{"formula": "bare Cu(100) surface", "case": "surface Cu atom (bonded to 8 Cu, and to 2 Si of the adsorbate; 0.1 Å above the adsorbate-free surface's top heavy atom) beside reacted Si2H6 (split into 2 × SiH3 (on Cu)), at a coverage of 0.99/nm²", "xc": "PBEsol ΔSCF on r²SCAN+rVV10 geometries", "remark": "its lab check passed, but had no case like this; other products may be lower", "Cu 2p3/2 core-level binding energy relative to EF (calibrated against one experimental peak) [eV]": 933.20, "Cu 2p3/2 binding energy shift relative to the substrate peak [eV]": 0.39}